r²SCAN gives tetragonal Al3CdSr(110) (I-4m2, #119) a work function of 3.75 eV.
r²SCAN gives orthorhombic NiLaGe2(111) (Cmcm, #63) (spin-restricted) a work function of 3.85 eV.
r²SCAN predicts that antiperovskite InLa3N(110) has a work function of 2.22 eV.
r²SCAN predicts that tetragonal MoTa2(103) (I4/mmm, #139) has a work function of 4.77 eV.
r²SCAN gives monoclinic CuNiZr2(20-1) (P21/m, #11) (spin-restricted) a work function of 3.58 eV.
r²SCAN predicts that tetragonal Ga8IrZr2(113) (P4/mmm, #123) has a work function of 4.52 eV.
r²SCAN predicts that monoclinic Hf5ScN6(131) (C2/m, #12) has a work function of 1.98 eV.
PBEsol predicts that orthorhombic AlSc3C4(112) (Immm, #71) has a work function of 3.52 eV.
r2SCAN+rVV10 predicts that tetragonal ZnTa8(301) (I4/mmm, #139) has a work function of 4.86 eV.
r²SCAN gives the (02-21) surface of Fe3GaN (R-3m) a work function of 4.97 eV.
r²SCAN gives C14 Mn2Ta(10-10) a work function of 4.19 eV.
r²SCAN predicts that the (10-14) surface of IrO3 (R-3c) has a work function of 6.99 eV.
r²SCAN predicts that tetragonal Rh2NdP2(112) (P4/nmm, #129) has a work function of 4.07 eV.
r²SCAN gives the (031) surface of Pd5Al2Si (Pbam) a work function of 4.76 eV.
r²SCAN predicts that tetragonal Pd2PrSi2(116) (I4/mmm, #139) has a work function of 3.84 eV.
r²SCAN gives monoclinic SnTe5(111) (P2/m, #10) a work function of 4.80 eV.